B5AlN4P2 (R3) by PET-OMAD-S (machine-learned potential) -> C44 104.7 GPa, ν (Hill average) 0.186, polycrystalline longitudinal elastic wave velocity vl 10.55 km s⁻¹, polycrystalline shear wave velocity 6.552 km s⁻¹, θD from elastic constants 1038 K
MgGeS2 (P4/mmm) by PBEsol -> C44 36.41 GPa, ν (Hill average) 0.229, polycrystalline longitudinal elastic wave velocity vl 6.208 km s⁻¹, polycrystalline shear wave velocity 3.680 km s⁻¹, θD from elastic constants 461.1 K